Simulation summary

| Compound | Symmetry | System | Functional | Remark | Result |
|---|---|---|---|---|---|
| InCdAsS | No. 160 | vacancy on the In sublattice | HSE | further charges may be stable | donor level (0/1+) above Ev 0.91 eV; donor level (0/1+) below Ec 0.00 eV |
| SrZn5 | Pnma | (101) surface, ending in Sr over Zn | r²SCAN | - | surface energy γ 0.88 J m-2 |
| Li2PtI6O18 | No. 143 | N dopant on an O site, crystallographic site 3d, (x, y, z) = (0.53, 0.39, 0.32) | r2SCAN with HSE06 band edges | - | triple donor level (2+/3+) above Ev 1.00 eV; triple donor level (2+/3+) below Ec 2.54 eV; double donor level (1+/2+) above Ev 1.28 eV; double donor level (1+/2+) below Ec 2.25 eV; donor level (0/1+) above Ev 1.52 eV; donor level (0/1+) below Ec 2.02 eV |
| HfBa2Se2S2 | No. 139 | La dopant on a Ba site | r2SCAN+rVV10 with HSE06 band edges | - | donor level (0/1+) above Ev 1.40 eV; donor level (0/1+) below Ec 0.01 eV |